Ba4TeI4 (C2/m) | r²SCAN+rVV10 | reflectance (450 nm): 7 % | reflectance (550 nm): 4 % | reflectance (633 nm): 3 % | reflectance (650 nm): 3 %
NpIn3 (Pm-3m) | DFT-r2SCAN | reflectance (450 nm): 61 % | reflectance (550 nm): 67 % | reflectance (633 nm): 68 % | reflectance (650 nm): 68 %
intermetallic HfRu5Ga4 (P4/mmm) | DFT-r2SCAN | reflectance (450 nm): 43 % | reflectance (550 nm): 43 % | reflectance (633 nm): 37 % | reflectance (650 nm): 36 %
LaY3Ga4 (P4/mmm) | DFT-r2SCAN | reflectance (450 nm): 65 % | reflectance (550 nm): 63 % | reflectance (633 nm): 62 % | reflectance (650 nm): 62 %
Hf3Mn2Ga (P4/mmm) | DFT-r2SCAN | reflectance (450 nm): 56 % | reflectance (550 nm): 54 % | reflectance (633 nm): 54 % | reflectance (650 nm): 54 %
intermetallic Pd2Cu5Au2 (C2/m) | DFT-r2SCAN | reflectance (450 nm): 57 % | reflectance (550 nm): 62 % | reflectance (633 nm): 65 % | reflectance (650 nm): 66 %
intermetallic Sc3Zn2Al (Cmmm) | DFT-r2SCAN | reflectance (450 nm): 49 % | reflectance (550 nm): 54 % | reflectance (633 nm): 56 % | reflectance (650 nm): 56 %
V (Pm-3n) | DFT-r2SCAN | reflectance (450 nm): 53 % | reflectance (550 nm): 61 % | reflectance (633 nm): 61 % | reflectance (650 nm): 61 %
intermetallic CaPdAuSn (F-43m) | DFT-r2SCAN | reflectance (450 nm): 47 % | reflectance (550 nm): 74 % | reflectance (633 nm): 79 % | reflectance (650 nm): 80 %
Cr2FeCo9 (P4/mmm) | DFT-r2SCAN | reflectance (450 nm): 64 % | reflectance (550 nm): 63 % | reflectance (633 nm): 66 % | reflectance (650 nm): 67 %
intermetallic Y4Rh2Zn (P4/mmm) | DFT-r2SCAN | reflectance (450 nm): 40 % | reflectance (550 nm): 40 % | reflectance (633 nm): 55 % | reflectance (650 nm): 57 %
intermetallic Sc5RuAg4 (P4/mmm) | DFT-r2SCAN | reflectance (450 nm): 40 % | reflectance (550 nm): 39 % | reflectance (633 nm): 47 % | reflectance (650 nm): 47 %
intermetallic Ti5MoRh4 (P4/mmm) | DFT-r2SCAN | reflectance (450 nm): 47 % | reflectance (550 nm): 51 % | reflectance (633 nm): 54 % | reflectance (650 nm): 55 %
Y2Rh5Sb2 (yttrium rhodium antimonide) (P4/mmm) | DFT-r2SCAN | reflectance (450 nm): 55 % | reflectance (550 nm): 57 % | reflectance (633 nm): 57 % | reflectance (650 nm): 56 %
intermetallic Fe3InSn5 (P6/mmm) | DFT-r2SCAN | reflectance (450 nm): 65 % | reflectance (550 nm): 65 % | reflectance (633 nm): 62 % | reflectance (650 nm): 63 %
Rh3PdB2 (C2/m) | DFT-r2SCAN | reflectance (450 nm): 49 % | reflectance (550 nm): 57 % | reflectance (633 nm): 62 % | reflectance (650 nm): 63 %